AgLaLi2P2 (P-3m1), uniaxial ε_[0001] = +3%, ε_⊥ = 0 by r²SCAN+SOC → energy relative to the unstrained cell 6.443 meV/atom, uniaxial stress, positive in tension 3.663 GPa
As2Mg3PRbZn (Pmm2) by SCAN0 → theoretical band gap 2.7 eV
BeS3SeZn3 (R3m) by DFT (PBEsol) → bulk modulus 79 GPa
IrTi3 (Immm) by DFT (PBEsol) → bulk modulus 174 GPa
Zr4PtAg (P4/mmm) by EAM (force field) → lowest optical phonon at the zone centre (negative if imaginary) 67.95 cm⁻¹
Pb2HfZrO6 (P1) by HISS → theoretical band gap 4.2 eV
C4CrNb3 (Pm-3m), +2% biaxial strain in (001), no Poisson relaxation by PBEsol+DMFT → largest lasting moment of a d shell in the paramagnet 1.935 μB, largest instantaneous moment of a d shell 2.602 μB
In2Al3AsBi4 (R3m) by MGGAC → density of states within about 0.2 eV of the Fermi level 0.034 states/eV per atom